Computed values

the aqueous cleavage of the Si-N bond of Si(NHSiH3)(OH)2-NHSiH3 (a cluster model of silicon nitride) by OH⁻ (3 further explicit waters, etchant at 1 mol/L, associative path) was studied in PBE0-D3(BJ)/SMD//B3LYP-D4 (remark: this method missed its lab check; the change with temperature is unreliable; ωB97M-V's Si-N barriers are far below those from measured etch rates), where its base-10 logarithm of the per-bond Eyring rate in s⁻¹ at 80 °C and an etchant concentration of 1 mol L⁻¹ equals 2.1.